DFT results

At the transition-state theory on HSE06-D3(BJ)//r2SCAN+rVV10 level, the reaction N-H* + SiH2Me2 → N-SiHMe2* + H2 (first ligand exchange) on β-Si₃N₄(0001) surface with 6.0 NH₂/nm² and 6.0 NH/nm² (1.50 nm² cell) (remark: r2SCAN+rVV10 missed its lab check on barriers) shows a log_10 r for barrier crossing from the gas phase (r in s⁻¹ per unoccupied site, p = 1 Torr, T = 100 °C) of -12.9, a log_10 r for barrier crossing from the gas phase (r in s⁻¹ per unoccupied site, p = 1 Torr, T = 200 °C) of -10.0, a log_10 r for barrier crossing from the gas phase (r in s⁻¹ per unoccupied site, p = 1 Torr, T = 300 °C) of -8.1, a log_10 r for barrier crossing from the gas phase (r in s⁻¹ per unoccupied site, p = 1 Torr, T = 400 °C) of -6.8, a log10 of the first-order rate constant in s⁻¹ for barrier crossing from the adsorbed state at 100 °C of -6.3 and a log10 of the first-order rate constant in s⁻¹ for barrier crossing from the adsorbed state at 200 °C of -2.5.
At the r2SCAN level, Sb on Zr's site in monoclinic ZrO2 (P21/c) (net spin 0 μB at charge +1 and 1 μB at charge 0) (remark: one charge is never the lowest (negative U); the host also self-traps holes; such energies were too low in their lab check) shows a vertical emission energy for radiative hole capture at charge state 0 of 1.49 eV and an E_opt (vertical), hole photoionization to the valence band from charge +1 of 3.96 eV.
At the rev-vdW-DF2 level, the reaction Ir(EtCp)(CO)2* → Ir(CO)2* + (EtCp)* on Ir(111) precovered with 5.6 CO per nm² (1.61 nm² cell) (remark: this method missed its lab check on clean surfaces' barriers; any barrier to entering the layer is left out) shows an apparent activation energy relative to the gas-phase reactant of -2.41 eV.
According to ωB97X-D3(BJ), the gas-phase ligand exchange CuCl + GeH4 → CuH + GeH3Cl has an entropy change from separated reactants to the transition state on the singlet potential energy surface at 298 K and 1 bar of -125.3 J/(mol K) and a zero-point energy of the singlet transition state relative to the separated reactants of 2.1 kJ/mol.
At the HSE06 on r2SCAN+rVV10 geometries level, a free-standing (001) film of 3 cation layers cut from polar orthorhombic (Pca21) Hf0.5Zr0.5O2 (polar axis c, Hf and Zr in alternate planes, 1×2 cell, with 1 × (O²⁻ added on the positive face and O²⁻ taken off on the negative face) per 53 Å² cell) (remark: not checked against measurements; the bare film is only metastable; it may have no barrier to the lower form; only metastable) shows an energy change relative to the bare film per pair of surface charges added (negative = favorable) of -2.060 eV and an ionization potential change ΔI compared with the bare slab (bulk valence band top to vacuum level, both faces averaged) of 0.64 eV.
At the r2SCAN molecular dynamics level, one impact of a neutral 25 eV H atom on bare amorphous Al2O3 (incident along the normal, aimed at a point 0.1 Å from the highest Al atom, on a line that passes 0.10 Å from Al 0.5 Å below the top and 1.69 Å from O at the top, slab at 0 K, depths below the host's highest atom, negative above it) (remark: one trajectory, not a mean; a learned potential made the glass) shows an E_kin,proj(t = 5.7 fs) of 21.11 eV, an E_kin,proj(t = 6.7 fs) of 22.06 eV, an E_kin,proj(t = 7.6 fs) of 21.98 eV and an E_kin,proj(t = 8.6 fs) of 21.94 eV.
According to ωB97X-D3(BJ), the reactant complex of the gas-phase ligand exchange TiH3I + BH3 → TiH4 + BH2I (singlet) has a B-I bond distance (bond that forms during the reaction) of 4.14 angstrom and a Mayer bond order of the new B–I bond made by the reaction of 0.00.
According to r2SCAN+rVV10, the etch step (*N)(*O)2SiF + HF(g) → (*N)(*O)SiF2 + *OH (HF breaking the Si-O back bond) on amorphous Si₂N₂O with 1.7 × 10¹⁴ NH₂/cm², 3.4 × 10¹⁴ OH/cm² and 3.4 × 10¹⁴ NH/cm² (at the Si that starts bonded to F at 1.59, O at 1.62, O at 1.62 and N at 1.70 Å, whose 1.62 Å bond breaks, 1.18 nm² cell) (remark: not checked against measurements; its edge-sharing tetrahedra may be unusually reactive; one patch of a glass that a learned potential made; one site of one small amorphous model; the surface is metastable, as it has a lower form) has an energy of reaction (infinitely separated reactants to product) of -0.46 eV.
According to r2SCAN+rVV10, a free-standing ZrO₂ slab (parent phase: monoclinic P21/c, orientation: (001), cation layers: 6) (2×1 cell, bare, doped with 1 Sr for Zr and 1 O vacancy per 54 Å² cell, dopants in the middle layers) (remark: not checked against measurements; the doped film is only metastable) has an energy to dissolve NaCl-structure SrO in the host and precipitate monoclinic ZrO₂ of 1.006 eV per Sr and a doping-induced change in vacuum-level offset (absolute value) of 0.59 eV.
At the RPBE//rev-vdW-DF2 level, the reaction Ru(cymene)(chd)* → Ru(cymene)* + chd* on Ru(0001) precovered with 5.7 CO per nm² (1.59 nm² cell, chd: 1,3-cyclohexadiene, cymene: p-cymene) (remark: the barrier may be too high, as the path starts above the reactants' lowest state; the path may rise further; any barrier to entering the layer is left out; only an estimate, as no saddle converged) shows an apparent activation energy relative to the gas-phase reactant of 3.62 eV.
At the LDA on r2SCAN+rVV10 geometries level, an isolated slab with 6 metal-atom layers built from bulk antipolar Pbca HfO₂ in the (100) orientation (indexed on a 10.0 × 5.2 × 5.0 Å cell, with 1 HF taken up on each face per 26 Å² cell) (remark: not checked against measurements; the bare film is only metastable) shows an average adsorption energy E_ads per HF molecule, referenced to the clean slab (negative if favourable) of -2.645 eV.
At the PBEsol level, a 3-atom Sn cluster on bare GaAs(110) (lowest form found, unreacted with the surface) (remark: the same calculation in r2SCAN+rVV10 missed its lab check; the program warned about an electronic state; the flat form isn't level) shows an Eb/n relative to isolated gas-phase atoms (positive = bound) of 3.13 eV.
According to HSE06, an interstitial H atom next to Te incorporated on the P sublattice (Hᵢ–Te(P)) in GaP (charge +1, spin 1/2, about Cs symmetry, nucleus: P with 4 Ga at 2.36 Å, 2.36 Å from the atom with the most spin) (remark: this charge is never the stable one; the isotropic part lacks core polarization) has an eigenvalue of A(³¹P) closest to zero of 56.6 MHz, an intermediate-magnitude principal value of the ³¹P hyperfine tensor of 58.4 MHz and a strongest principal phosphorus-31 hyperfine coupling of 91.6 MHz.
According to PBEsol on HSE06 geometries, a regular Si-Si bond with added H (charge +1; 0.1 Å into the Si from the interface; nearest its centre are Si at 1.7 Å, Si at 2.0 Å and O at 2.1 Å) in a stack of Si(001) with an overlayer of SiO₂ (remark: atoms' shifts narrowly missed their lab check; one small model of the interface; the passivant doesn't stay bonded at the defect; the named bond stays whole, and another breaks) has an initial-state Si 2p XPS shift produced by the defect at a single atomic site 1.7 Å from its center of 0.36 eV, an initial-state Si 2p XPS shift produced by the defect at a single atomic site 2.0 Å from its center of 0.40 eV, an initial-state O 1s XPS shift produced by the defect at a single atomic site 2.1 Å from its center of 0.35 eV, an initial-state O 1s XPS shift produced by the defect at a single atomic site 2.2 Å from its center of 0.38 eV, an initial-state Si 2p XPS shift produced by the defect at a single atomic site 2.2 Å from its center of 0.53 eV and an initial-state Si 2p XPS shift produced by the defect at a single atomic site 2.7 Å from its center of 1.00 eV.
At the HSE06 on r2SCAN+rVV10 geometries level, (Al_Mg)_2(V_Mg)_1 in rock-salt MgO, 16-f.u. cell (lowest arrangement found, stress-free, space group I4/mmm) (remark: not checked against measurements) shows a calculated bandgap of 6.75 eV.
According to ωB97X-D3(BJ), the reactant adduct in the vapor-phase protolysis step In(OH)F₂ + H₂O → In(OH)₂F + HF (singlet) has a d(In–F) for the bond broken by the reaction of 1.95 angstrom, a bond order (Mayer) of the In–F bond broken on going from reactants to products of 0.81, a d(H–O) for the bond broken by the reaction of 0.97 angstrom, a bond order (Mayer) of the H–O bond broken on going from reactants to products of 0.95, an In-O bond distance (bond that forms during the reaction) of 2.28 angstrom and a Mayer bond order of the new In–O bond made by the reaction of 0.37.
According to rev-vdW-DF2, the reaction CH3CH2CHC* → CH3CHCHC* + H* on Si/Ti-terminated C54-TiSi2(131) (axes a < b < c) (remark: this method missed its lab check) has a transition-state energy relative to the adsorbed reactant of 0.39 eV.
At the r2SCAN+rVV10 + harmonic transition-state theory on rescaled rev-vdW-DF2 geometries and vibrations level, chlorine diffusion from below toward the Cu(100) surface (1.7 Cl atoms/nm², from its most stable site 2.15 to 4.3 Å deep to that on the surface) (remark: not checked against measurements; metastable, as a structure with a displaced host atom lies over 1 eV lower; a lower route may have been missed; the saddle leads to a state with a displaced host atom) shows a decimal logarithm of the rate constant k in reciprocal seconds at 200 °C of 11.7, a decimal logarithm of the rate constant k in reciprocal seconds at 300 °C of 11.9 and a decimal logarithm of the rate constant k in reciprocal seconds at 400 °C of 12.0.
At the B3LYP-D4/C-PCM level, the first transition state in the aqueous cleavage of the Si-O bond of SiF2-O in the ring SiF2O(SiH2O)3 (a cluster model of SiO2) by H3PO4 (3 further explicit waters, etchant at 1 mol/L, associative path; at this point: Si-O forms) shows a Si-O bond distance (bond to the leaving group) of 1.618 angstrom, an abs(ν_imag) of 113 cm-1, a Si···O distance for the bond being formed of 2.208 angstrom and an attack angle relative to the bond to the leaving group of 83 °.
According to PBEsol, Ti_3 supported on bare W₂N(001) with the tetragonal β-Mo₂N structure (lowest form found, unreacted with the surface) (remark: the same calculation in r2SCAN+rVV10 missed its lab check; the intact adatom is only metastable; rests on an intact structure that is metastable against reacting with the surface; the surface is metastable, as it has a lower form) has a binding energy per atom relative to isolated adatoms (positive = bound) of 0.28 eV and an energy cost of splitting off one atom as an isolated adatom of 0.50 eV.
According to r2SCAN, Rh incorporated on the Nb sublattice (RhNb) in B-Nb₂O₅ (remark: the spin is unsure) has a μ_Rh in the PAW sphere at defect charge state q = +1 of 1.22 Bohr magnetons, a μ_Rh in the PAW sphere at defect charge state q = 0 of 0.95 Bohr magnetons and a μ_Rh in the PAW sphere at defect charge state q = -1 of 0.58 Bohr magnetons.
At the HSE06 on r2SCAN geometries level, an O atom (bonded to 1 Ga and 2 Zn; 3.04 Å from the defect) at interstitial H (charge -1; as a hydroxyl; nearest metals Ga at 2.5 Å, Zn at 2.5 Å, In at 3.0 Å, In at 3.0 Å and Ga at 3.0 Å) in amorphous In-Ga-Zn oxide (In:Ga:Zn = 1:3:6) (remark: such values missed their lab check; a learned potential made the glass; it may ionize in a larger cell; metals trap two of the electrons, and in HSE06 such forms are almost never as stable as charge +1) shows a ¹⁷O NMR quadrupolar coupling parameter C_Q of 4.05 MHz.
At the r2SCAN with a full core hole level, an O atom (neighbours Zn at 2.06 Å (which has 4 O), In at 2.12 Å (5 O), In at 2.16 Å (5 O), In at 2.52 Å (6 O); 1.9 Å from the defect) at an O vacancy (charge +2; the missing O was bonded to 3 In; nearest metals In at 1.9 Å, In at 2.2 Å, In at 2.5 Å, In at 3.0 Å and In at 3.2 Å) in amorphous In-Zn oxide (In:Zn = 2:1) (remark: such values missed their lab check; a learned potential made the glass) shows a ΔE_onset (O K-edge XAS, relative to the same atom without the defect) of -0.37 eV and a change in oxygen K-edge X-ray absorption centroid energy from that of the same atom without the defect of 0.01 eV.
According to DD-PBE0, one Cl atom replacing one O atom in amorphous In-Ga-Zn oxide (In:Ga:Zn atomic ratio 10:1:1) (mean over sites) (remark: a learned potential made the glass; not checked against measurements; the sites that gave a value needn't be typical; some of the neutral vacancies are shallow in r2SCAN, and may ionise in a larger cell) has a Fermi level, counted upwards from the conduction band minimum, at which the ion takes two electrons and parts into a neutral O vacancy and a distant ion (charge +1) of 0.29 eV.
At the transition-state theory with Eckart tunneling on ωB97M-V//ωB97X-D3(BJ) level, gas-phase ligand exchange between Nb(CH₃)₃Cl₂ and BH₃ to form NbH(CH₃)₂Cl₂ and BH₂CH₃ (remark: not checked against measurements; part of the path wasn't followed, so the barrier may be higher) shows a log10 rate constant (cm3 molecule-1 s-1, 100 °C, high-P limit) of -16.4, a log10 rate constant (cm3 molecule-1 s-1, 200 °C, high-P limit) of -15.6, a log10 rate constant (cm3 molecule-1 s-1, 300 °C, high-P limit) of -15.0 and a log10 rate constant (cm3 molecule-1 s-1, 400 °C, high-P limit) of -14.6.
According to DD-r2SCAN, Si incorporated on the Al sublattice next to Ca incorporated on the Al sublattice (SiAl–CaAl) in AlN (in its lowest form at each charge) (remark: not checked against measurements) has a relaxation volume ΔV_rel of the 0 charge state of 8.6 Å³, a strain derivative of the formation energy in charge state 0 under tensile biaxial strain in the (001) plane of -232 meV/%, a rate of change of the formation energy with uniaxial-stress tensile strain along [100], q = 0, lowest value over orientations of -106 meV/% and a strain derivative of the defect formation energy for uniaxial stress along [100] (tensile strain positive), charge state 0, maximum over defect orientations of -71 meV/%.
At the HSE06 level, N on O's site next to N on O's site in α-quartz GeO2 (P3121) (charge +1, spin 1/2, about C1 symmetry, nucleus: O with 2 Ge at 1.72 to 1.75 Å, 3.66 Å from the atom with the most spin) shows a principal component of A(¹⁷O) with the smallest absolute value of -2.44 MHz, an intermediate-magnitude principal value of the ¹⁷O hyperfine tensor of -2.54 MHz, a largest-magnitude principal value of the ¹⁷O hyperfine tensor of -7.50 MHz and a core-polarisation term of the isotropic ¹⁷O HFCC of 1.14 MHz.
According to rev-vdW-DF2, Si₂H₆ adsorbed on Si-terminated IrSi(011) (axes b < a < c) precovered with 8.9 Cl per nm² (1.57 nm² cell) has a silicon–hydrogen bond length in the adsorbate of 1.49 angstrom and a Si–Si bond length in the adsorbate of 2.35 angstrom.
According to PBEsol on r2SCAN geometries, Sn diffusion by exchange with a vacancy in RuSi (Pm3̄m) (on Si's site, paired with a vacancy of Si) (remark: the same calculation in r2SCAN missed its lab check) has an activation energy of diffusion at a fixed vacancy concentration of 2.23 eV.
According to ωB97M-V//ωB97X-D3(BJ), the gas-phase ligand exchange Ru(CH3)Cp(CO)2 + AlCl3 → Ru(CH3)Cl(CO)2 + AlCpCl2 (remark: not checked against measurements; a lower saddle may exist) has a singlet TS enthalpy at 298 K with respect to the isolated reactants (step 1 of 2) of 51.9 kJ/mol.
According to r2SCAN+rVV10, an interstitial Mn atom (Mnᵢ) in α-As₂Se₃ (remark: a lower state may be missing) has a number of unpaired spins in charge state +2 of 5, a number of unpaired spins in charge state -1 of 2, a number of unpaired spins in charge state -2 of 3, a μ_Mn in the PAW sphere at defect charge state q = +2 of 4.36 Bohr magnetons, a μ_Mn in the PAW sphere at defect charge state q = -1 of 3.15 Bohr magnetons and a μ_Mn in the PAW sphere at defect charge state q = -2 of 3.36 Bohr magnetons.
At the ωB97M-V//ωB97X-D3(BJ) level, the protonolysis reaction BCl₃(g) + CH₃SH(g) → BCl₂SCH₃(g) + HCl(g) shows an Eckart tunnelling factor κ at 100 °C for the highest TS of 2, an Eckart tunnelling factor κ at 200 °C for the highest TS of 1.5, an Eckart tunnelling factor κ at 300 °C for the highest TS of 1.3 and an Eckart tunnelling factor κ at 400 °C for the highest TS of 1.2.